| Compound | Case | Method | Remark | Result |
|---|---|---|---|---|
| clean anatase TiO₂(101) surface | ordered monolayer of the alcohol C12H26O (R-OH → RO* + H*, R = dodecyl, H* on a surface anion), coverage 3.45 molecules nm⁻², 2 per surface cell | BEEF-vdW on rev-vdW-DF2 geometries | not checked against measurements; protons moved, so the layer isn't quite the equation's product | reaction energy per molecule (from the uncoated surface and the gas, negative if favourable) -1.55 eV |
| β-Si₃N₄(0001) with OH at 6.0 × 10¹⁴ cm⁻² and NH at 6.0 × 10¹⁴ cm⁻² | ordered monolayer of the silanetriol C12H12O3Si (O-H* + R-Si(OH)3 → O-Si(OH)2R* + H2O, R = biphenyl-4-yl), coverage 4 molecules nm⁻², 2 per surface cell | r2SCAN+rVV10 on rev-vdW-DF2 geometries | not checked against measurements; the silanes aren't cross-linked | reaction energy per molecule (from the uncoated surface and the gas, negative if favourable) -0.99 eV |
| pristine (100) face of TiN | ordered monolayer of the amine C6H7N (R-NH2 → RNH2*, R = phenyl), coverage 4.48 molecules nm⁻², 2 per surface cell | optB88-vdW on rev-vdW-DF2 geometries | not checked against measurements | reaction energy per molecule (from the uncoated surface and the gas, negative if favourable) -1.21 eV |
| pristine (111) facet of Cu | ordered monolayer of the amine C18H39N (R-NH2 → RNH2*, R = octadecyl), coverage 4.55 molecules nm⁻², 1 per surface cell | rev-vdW-DF2 | not checked against measurements | reaction energy per molecule (from the uncoated surface and the gas, negative if favourable) -2.02 eV; reaction energy per area (from the uncoated surface and the gas, negative if favourable) -9.2 eV/nm²; work function of the uncoated surface 5.09 eV |
| bare W(110) | ordered monolayer of the carboxylic acid C3H6O2 (R-COOH → RCOO* + ½ H2, R = ethyl), 3.54 molecules per nm², 1 per cell | optB88-vdW on rev-vdW-DF2 geometries | not checked against measurements; a carboxylate has bent over, and binds through its carbon too | reaction energy per molecule (from the uncoated surface and the gas, negative if favourable) -2.26 eV |
| pristine (111) face of Cu₂O | ordered monolayer of the sulfonic acid C10H5F17O3S (R-SO3H → RSO3* + H*, R = 1H,1H,2H,2H-perfluorodecyl, H* on a surface anion), coverage 2.15 molecules nm⁻², 2 per surface cell | optB88-vdW on rev-vdW-DF2 geometries | not checked against measurements; a non-stoichiometric surface may be more stable; includes a rearrangement of the surface | reaction energy per molecule (from the uncoated surface and the gas, negative if favourable) -3.26 eV |
| WO₃(001) (monoclinic, clean surface) | ordered monolayer of the thiol C11H24OS (R-SH → RS* + H*, R = 11-hydroxyundecyl, H* on a surface anion), coverage 3.69 molecules nm⁻², 2 per surface cell | BEEF-vdW on rev-vdW-DF2 geometries | not checked against measurements; protons moved, so the layer isn't quite the equation's product | reaction energy per molecule (from the uncoated surface and the gas, negative if favourable) -1.35 eV |
| bare Ru(0001) | ordered monolayer of the phosphonic acid C10H6F17O3P (R-PO(OH)2 → RPO3* + H2, R = 1H,1H,2H,2H-perfluorodecyl), 2.27 molecules per nm², 1 per cell | BEEF-vdW on rev-vdW-DF2 geometries | not checked against measurements | reaction energy per molecule (from the uncoated surface and the gas, negative if favourable) -2.03 eV; work function of the uncoated surface 5.23 eV |